DFT results

[r2SCAN meta-GGA] tetragonal ScNpMoO₆ (#102): electron density-of-states effective mass = 5.9 m0, effective density of states for electrons at T = 300 K = 3.6e+20 per cm³, spacing of the two lowest conduction bands in the spin channel of the CBM = 0.00 eV, E_CBM(opposite spin) − E_CBM = 0.59 eV, mh* = 22 m0, valence-band density-of-states effective mass = 14 m0
[r2SCAN meta-GGA] trigonal K₃Na(BO₃)₂ (#164): electron density-of-states effective mass = 17 m0, effective density of states for electrons at T = 300 K = 1.8e+21 per cm³, spacing of the two lowest conduction bands in the spin channel of the CBM = 0.00 eV, mh* = 5.1 m0, valence-band density-of-states effective mass = 7.9 m0, Nv at 300 K = 5.5e+20 per cm³
[r2SCAN+rVV10] Rb3As2Cl9 (P-3m1): electron density-of-states effective mass = 1.4 m0, effective density of states for electrons at T = 300 K = 4e+19 per cm³, CB1–CB2 separation = 0.20 eV, mh* = 1.0 m0, valence-band density-of-states effective mass = 1.5 m0, Nv at 300 K = 4.6e+19 per cm³
[r2SCAN meta-GGA] Ho(SO4)(OH) (P21/c): electron density-of-states effective mass = 1.4 m0, effective density of states for electrons at T = 300 K = 4.1e+19 per cm³, CB1–CB2 separation = 0.07 eV, mh* = 7.8 m0, valence-band density-of-states effective mass = 6.1 m0, Nv at 300 K = 3.8e+20 per cm³